r²SCAN gives Fe₂Ni₅(100) (space group C2/m) (film 15.0 angstroms in thickness) a density of states within about 0.2 eV of the Fermi energy of 0.930 states/eV per atom, a spin polarization near the Fermi level of -70.29 % and a maximum spin magnetic moment on a single atom of 3.015 μ_B. HSE predicts that BaAu₂Sn (space group R3̄m) has a density of states within about 0.2 eV of the Fermi energy of 0.307 states/eV per atom and an avg. Fermi velocity v_F of 8.979 10⁵ m/s. r2SCAN+SOC predicts that TiPt₂(010) (space group Immm) (film 7.5 angstroms in thickness) has a density of states within about 0.2 eV of the Fermi energy of 1.079 states/eV per atom. r²SCAN predicts that a (001) film of Fe2Pt (about 11 Å thick, with Ni for the outermost Fe) has a density of states within about 0.2 eV of the Fermi energy of 0.708 states/eV per atom, a spin polarization near the Fermi level of -58.04 % and a maximum spin magnetic moment on a single atom of 3.147 μ_B. r2SCAN+rVV10 gives Sr₂NiCu₃Si₂ (space group P3m1) a density of states within about 0.2 eV of the Fermi energy of 0.377 states/eV per atom. r²SCAN predicts that Ta₃WMo(110) (space group C2/m) (film 8.6 angstroms in thickness) has a density of states within about 0.2 eV of the Fermi energy of 0.814 states/eV per atom. SOGGA predicts that BaMgCu₂(112̄0) (space group P6₃/mmc) (film 9.0 angstroms in thickness) has a density of states within about 0.2 eV of the Fermi energy of 0.587 states/eV per atom. GGA-PBEsol gives Y₂ZrZn₃(101̄0) (space group P3̄m1) (film 4.2 angstroms in thickness) a density of states within about 0.2 eV of the Fermi energy of 1.143 states/eV per atom. HSE predicts that a (110)-cut slab of Sr₃Zn₂Sn₄ (thickness ≈ 9 Å, indices referred to the ordered cell) has a density of states within about 0.2 eV of the Fermi energy of 0.404 states/eV per atom. r²SCAN predicts that a (100) film of LaIrAl3 (about 9 Å thick) (remark: doubtful) has a density of states within about 0.2 eV of the Fermi energy of 0.583 states/eV per atom. r²SCAN gives Y₃Pd₂(100) (space group P4/mbm) (film 11.5 angstroms in thickness) a density of states within about 0.2 eV of the Fermi energy of 0.936 states/eV per atom. EV93 gives La₂RhAs₂ (space group P6₃/mmc) a density of states within about 0.2 eV of the Fermi energy of 0.679 states/eV per atom. HSE predicts that YAg₈(100) (space group I4/mmm) (film 8.8 angstroms in thickness) (remark: doubtful) has a density of states within about 0.2 eV of the Fermi energy of 0.401 states/eV per atom. r²SCAN predicts that the (010) surface of SrZnSn2 (space group P21/m) (11.3 Å film) has a density of states within about 0.2 eV of the Fermi energy of 0.390 states/eV per atom. GGA-PBEsol predicts that Mg₃Y₃CuSi₂(101̄0) (space group P6̄2m) (film 12.4 angstroms in thickness) has a density of states within about 0.2 eV of the Fermi energy of 0.529 states/eV per atom. r²SCAN gives Ag₄In₅(100) (space group C2/m) (film 5.0 angstroms in thickness) a density of states within about 0.2 eV of the Fermi energy of 0.428 states/eV per atom. PBEsol+D3 gives the (311) facet of purple plague (AuAl₂) (film 5.4 angstroms in thickness) (remark: doubtful) a density of states within about 0.2 eV of the Fermi energy of 0.431 states/eV per atom. r²SCAN predicts that fluorite-type AuIn₂ has a density of states within about 0.2 eV of the Fermi energy of 0.334 states/eV per atom and an avg. Fermi velocity v_F of 11.99 10⁵ m/s. r²SCAN predicts that the (10-10) surface of BaTiBi3 (space group P63/mmc) (6.5 Å film) has a density of states within about 0.2 eV of the Fermi energy of 0.944 states/eV per atom. GGA-PBEsol predicts that CrRh₃ (space group Pm3̄m) has a density of states within about 0.2 eV of the Fermi energy of 0.910 states/eV per atom, an avg. Fermi velocity v_F of 4.958 10⁵ m/s, a spin polarization near the Fermi level of 39.12 % and a maximum spin magnetic moment on a single atom of 1.682 μ_B. GGA-PBEsol gives Zr₄TaC₄(100) (space group I4/m) (film 14.5 angstroms in thickness) a density of states within about 0.2 eV of the Fermi energy of 0.486 states/eV per atom. HSE gives Ni₄CuSe₈(001) (space group F4̄3m) (film 4.9 angstroms in thickness) a density of states within about 0.2 eV of the Fermi energy of 0.312 states/eV per atom. GGA-PBEsol gives PtAu₄Ag₄ (space group I4/mmm) a density of states within about 0.2 eV of the Fermi energy of 0.276 states/eV per atom, a Hill-averaged shear modulus G_H of 35.42 GPa, a Young's modulus (Voigt–Reuss–Hill average) of 98.90 GPa, a single-crystal elastic constant C11 of 233.0 GPa, a single-crystal elastic constant C12 of 107.7 GPa and a single-crystal elastic constant C13 of 139.9 GPa. GGA-PBEsol predicts that SrAg2Zn (space group R-3m) has a density of states within about 0.2 eV of the Fermi energy of 0.434 states/eV per atom, an avg. Fermi velocity v_F of 7.696 10⁵ m/s, a Hill-averaged shear modulus G_H of 20.88 GPa, a Young's modulus (Voigt–Reuss–Hill average) of 54.50 GPa, a single-crystal elastic constant C11 of 100.2 GPa and a single-crystal elastic constant C12 of 45.94 GPa.